- α-NaVO3 [C2/c], -0.5% biaxial strain in the (100) plane: SevenNet-0 (machine-learned potential) total energy per atom referenced to zero strain 0.124 meV atom⁻¹, mean in-plane stress (negative in compression) -0.269 GPa
- SnPb3O4 [I4mm]: rev-vdW-DF2 cell length a 5.628 Å, lattice constant c 10.00 Å, D_calc 8.430 g/cm^3, ⟨dNN⟩ 2.266 Å, minimum first-shell distance around O 2.215 Å, maximum first-shell bond length around oxygen 2.353 Å
- Ga4 In1 N5 [I-4m2]: revPBE calculated lowest direct band-gap energy E_dir 0.799 eV [experimental value: In0.20Ga0.80N (alloy, P63mc): band gap 2.4 eV (film, 298 K, n-type, corrected for Fermi energy using interpolated electron mass, resonant Raman scattering)]
- Cu2 O4 Si1 [I41/amd], +1.5% strain applied along the [001] axis: DFT-PBEsol magnetization M 0.3 μB per atom